Simulation summary

compound  symmetry  case  method  computed band gap [eV]
Cu2RhMg  I-4m2, No. 119  on the lattice of MgAgCu2  LDA+SOC  0.00
NaH2N  P-421m, No. 113  -1.5% biaxial strain in the (001) plane, other dimensions held  DD-RSH-CAM  6.21